DFT results

WC gives the (100) surface of D022 TiAl3 in I4/mmm (7.6 Å film) a work function of 4.37 eV.
DFT (PBEsol) gives the (010) facet of InGaAlSb3 in Cm (6.6-Å-thick slab) (remark: doubtful) a work function of 4.72 eV.
DFT (LDA) predicts that a (0001) film of Au2InGa2 (about 13 Å thick (on the ordered crystal's own axes), with Al for the outermost Ga) has a work function of 4.32 eV.
DFT (PBE) gives the (110) facet of MnCoNi2 in Pmmm (6.2-Å-thick slab) a work function of 4.72 eV.
DFT (r2SCAN) gives the (010) surface of FeNiB2 in P21/m (9.1 Å film) a work function of 5.27 eV.
r²SCAN+rVV10 predicts that a (100) surface slab of ruthenium dioxide (thickness ≈ 9 Å, Se substituted for the outermost O) has a work function of 5.26 eV.
PW91 predicts that the (110) facet of ordered Hf0.5Zr0.5N in P4/mmm (6.8-Å-thick slab) has a work function of 2.23 eV.
vdW-DF-C09 gives a sheet of LaZrBr2 in R3m (1 layer) (remark: doubtful) a work function of 4.24 eV.
In the lab, NbN (phase not stated) shows a work function of 3.92 eV. DFT (PBEsol) predicts that the (11-20) facet of WC-type niobium nitride in P-6m2 (7.4-Å-thick slab) has a work function of 4.12 eV.
DFT (PBE) predicts that the (11-20) facet of PtAgCu3 in R3m (8.2-Å-thick slab) has a work function of 4.47 eV.
In the lab, ZrN (Fm-3m) shows a work function of 3.9 eV. DFT (LDA) predicts that the (001) facet of rock-salt zirconium nitride in Fm-3m (4.6-Å-thick slab) has a work function of 2.98 eV.
DFT (PBE) predicts that the (11-20) facet of RuCuAl4 in R-3m (8.2-Å-thick slab) has a work function of 4.40 eV.
DFT (PBE) predicts that the (11-20) facet of CoCu in P-6m2 (7.4-Å-thick slab) has a work function of 3.86 eV.
DFT (PBE) predicts that a (001) surface slab of chromium monoboride (around 7 Å in thickness) (remark: doubtful) has a work function of 4.60 eV.
DFT (PBE) gives the (10-10) surface of AlCu in R-3m (4.0 Å film) a work function of 4.46 eV.
DFT (PBEsol) gives the (110) facet of B2 BeCo (7.3-Å-thick slab) a work function of 5.07 eV.